Simulation summary

- V2W (I4/mmm): HISS density of states within about 0.2 eV of the Fermi level 0.943 states/eV per atom, mean Fermi velocity 5.171 10⁵ m/s, elastic constant C11 286.4 GPa, elastic constant C12 230.8 GPa, elastic constant C13 243.6 GPa, elastic constant C33 296.1 GPa
- VZr2TiN4 (Cmmm, #65): AM05+SOC density of states within about 0.2 eV of the Fermi level 0.469 states/eV per atom, largest spin moment on one atom 1.243 μB, largest orbital moment on one atom, in size 0.022 μB
- BeAg2PbTe4 (I-42m, #121): v2-sregTM density of states within about 0.2 eV of the Fermi level 0.477 states/eV per atom
- MgAgPdZn (F-43m), on the lattice of MgRhPdZn: PBEsol density of states within about 0.2 eV of the Fermi level 0.304 states/eV per atom, mean Fermi velocity 11.29 10⁵ m/s, Drude plasma energy (mean over directions) 8.812 eV, resistivity times mean free path, ρλ (mean over directions) 7.552 10⁻¹⁶ Ω m²
- Pb2SnGeP4 (I-4, #82), using the Cd2SnGeP4 cell parameters: mBEEF density of states within about 0.2 eV of the Fermi level 0.223 states/eV per atom
- Pd2AuIn (P4/mmm): SCAN+rVV10 density of states within about 0.2 eV of the Fermi level 0.167 states/eV per atom, mean Fermi velocity 6.548 10⁵ m/s
- Y2Ni2Te (P-6m2, #187), +2% biaxial strain in (0001), no Poisson relaxation: v2-sregTM density of states within about 0.2 eV of the Fermi level 1.166 states/eV per atom
- Sr2Hg4AlInSi2 (C2, #5): HSE06 density of states within about 0.2 eV of the Fermi level 0.199 states/eV per atom
- Zn3Ge5 (R-3m, #166): M11-L (remark: doubtful) density of states within about 0.2 eV of the Fermi level 0.342 states/eV per atom
- TiTa2C2 (Immm): BEEF-vdW density of states within about 0.2 eV of the Fermi level 0.522 states/eV per atom
- HfAg2Au (I4/mmm, #139), using the TiAg2Au cell parameters: r2SCAN (remark: doubtful: it relaxed to a cell whose proportions differ from the given one's by over 8%) density of states within about 0.2 eV of the Fermi level 0.501 states/eV per atom, mean Fermi velocity 4.694 10⁵ m/s
- 2H-metallic silver, (11-20)-plane biaxial strain: +1%: TPSS density of states within about 0.2 eV of the Fermi level 0.281 states/eV per atom, mean Fermi velocity 13.59 10⁵ m/s
- VSnS2Se2 (P-3m1, #164), (0001)-plane biaxial strain: +2%: rVV10 density of states within about 0.2 eV of the Fermi level 0.418 states/eV per atom, spin polarisation near the Fermi level 78.10 %, largest spin moment on one atom 1.286 μB, energy relative to the unstrained cell 6.650 meV/atom, mean in-plane stress, positive in tension 2.165 GPa
- AuZn2Ga (P4/mmm): HISS density of states within about 0.2 eV of the Fermi level 0.194 states/eV per atom
- CoPt2Ni (P2/m), +2.4% biaxial strain in the (001) plane, other dimensions held: WC density of states within about 0.2 eV of the Fermi level 1.370 states/eV per atom, mean Fermi velocity 2.743 10⁵ m/s, spin polarisation near the Fermi level -71.05 %, largest spin moment on one atom 1.995 μB
- BaMgAuAg (R3m, #160): MS-PBEl density of states within about 0.2 eV of the Fermi level 0.513 states/eV per atom, mean Fermi velocity 6.134 10⁵ m/s
- Ba2IrNiO6 (Fm-3m), +2% biaxial strain in the (001) plane: PBEsol (remark: doubtful: two programs disagree under PBEsol) density of states within about 0.2 eV of the Fermi level 0.351 states/eV per atom, energy relative to the unstrained cell 6.375 meV/atom, mean in-plane stress, positive in tension 3.672 GPa
- MoAl4 (R-3m): HSE06 density of states within about 0.2 eV of the Fermi level 0.332 states/eV per atom
- Ni2PtCo (P4/mmm, #123): HSE06 (remark: doubtful: the cell isn't fully relaxed) density of states within about 0.2 eV of the Fermi level 0.266 states/eV per atom, spin polarisation near the Fermi level -40.55 %, shear modulus (Hill average) 80.63 GPa, Young's modulus (Hill average) 209.7 GPa, elastic constant C11 254.3 GPa, elastic constant C12 177.8 GPa
- Cu3As (copper(I) arsenide) (P6322, #182): LDA density of states within about 0.2 eV of the Fermi level 0.406 states/eV per atom
- AgSb (Fm-3m, #225): LAK density of states within about 0.2 eV of the Fermi level 0.556 states/eV per atom, mean Fermi velocity 10.54 10⁵ m/s
- Ti4MoAl (P4/mmm, #123): HISS density of states within about 0.2 eV of the Fermi level 0.900 states/eV per atom
- W4Ru3 (R3m, #160), using the W4Mo3 cell parameters: PBEsol density of states within about 0.2 eV of the Fermi level 0.927 states/eV per atom
- BaLa3Pd (Pm-3m), on the lattice of BaSr3Pd: WC density of states within about 0.2 eV of the Fermi level 2.477 states/eV per atom
- TaNb6Pd (Pm-3, #200): LDA density of states within about 0.2 eV of the Fermi level 1.396 states/eV per atom
- TiW3 (P4/mmm): LAK density of states within about 0.2 eV of the Fermi level 0.905 states/eV per atom, mean Fermi velocity 4.790 10⁵ m/s
- LaTiCu2Ga (I-4m2): r2SCAN density of states within about 0.2 eV of the Fermi level 0.834 states/eV per atom, Drude plasma energy (mean over directions) 2.323 eV, Drude plasma energy (in the basal plane) 2.345 eV, resistivity times mean free path, ρλ (mean over directions) 22.12 10⁻¹⁶ Ω m², resistivity times mean free path, ρλ (in the basal plane) 21.44 10⁻¹⁶ Ω m²
- Rh7Ga (Fm-3m, #225), +0.8% strain applied along the [001] axis: r²SCAN+rVV10+SOC density of states within about 0.2 eV of the Fermi level 0.988 states/eV per atom, energy relative to the unstrained cell 0.755 meV/atom, uniaxial stress, positive in tension 2.151 GPa
- YScAl4 (F-43m, #216): AM05+U density of states within about 0.2 eV of the Fermi level 0.640 states/eV per atom
- HfCoP (P-62m, #189): PBEsol density of states within about 0.2 eV of the Fermi level 0.585 states/eV per atom, shear modulus (Hill average) 105.0 GPa, Young's modulus (Hill average) 271.5 GPa, elastic constant C11 335.8 GPa, elastic constant C12 153.1 GPa, elastic constant C13 156.7 GPa
- SrPt3In2 (P6/mmm, #191): PBEsol+SOC density of states within about 0.2 eV of the Fermi level 0.289 states/eV per atom
- NaCu4P3 (R-3m, #166): HSE06 density of states within about 0.2 eV of the Fermi level 0.342 states/eV per atom